DFT results

Crystal & Symmetry & System & Functional & Result \\
\hline
orthorhombic Na$_{3}$Li$_{3}$TePo$_{2}$ & #44 & - & r2SCAN+D3(BJ)-ATM & electron effective mass 0.20 electron masses \\
BaTiAs2 & P63/mmc & +2.4% biaxial strain in the (0001) plane & LDA (VWN) & calculated band gap 0.00 eV \\
La2LiZnSi2 & P-6m2 & - & GGA-PBEsol & phonon-limited resistivity at 300 K 81.7 μΩ cm \\
α-lithium boron nitride & - & P = 15 GPa & GGA-PBEsol & calculated band gap 3.61 eV \\